Calculated properties

Formula; Symmetry; Case; Functional; Remark; ω_max(Γ) [cm-1]
zirconium diselenide; P-3m1; -; GFN1-xTB (tight binding); "doubtful: it relaxed to a cell whose proportions differ from the given one's by over 8%; without LO-TO splitting"; 190
L10 NiFe; P4/mmm; at 6 GPa; PBEsol; without LO-TO splitting; 316